First-principles data

compound	space group	system	method	shear modulus (at small strain) [GPa]
cubic AlNi	Pm-3m, cubic	shear plane (112), shear direction [-1-11], remaining stresses zero	r²SCAN	55
cubic AlRu	Pm-3m, cubic	shear plane (123), shear direction [-1-11], remaining stresses zero	r²SCAN	103